Computed values

The N<sub>i</sub>-Fe<sub>Ga</sub> associate in alpha-gallium(III) nitride (charge -1, spin 3/2, about Cs symmetry, nucleus: Ga with 4 N at 1.89 to 1.96 Å, 3.19 Å from the atom with the most spin, mean of 2 alike) was studied in DD-PBE0 on HSE06 geometries (remark: the isotropic part lacks core polarization), where its A<sub>iso</sub>(⁶⁹Ga) equals 9.41 MHz and its dipolar hyperfine coupling T(⁶⁹Ga) (A∥ = A<sub>iso</sub> + 2T) equals -0.53 MHz. The Ca<sub>Ga</sub>-Al<sub>Ga</sub> associate in beta-gallia (C2/m) (charge 0, spin 1/2, on the Ga site with 6 O at a mean 2.00 Å and the Ga site with 6 O at a mean 2.00 Å, about C1 symmetry, nucleus: Ga with 4 O at 1.79 to 1.88 Å, 3.37 Å from the atom with the most spin) was studied in HSE06 (remark: the isotropic part lacks core polarization), where its A<sub>iso</sub>(⁶⁹Ga) equals -6.94 MHz and its dipolar hyperfine coupling T(⁶⁹Ga) (A∥ = A<sub>iso</sub> + 2T) equals 0.48 MHz.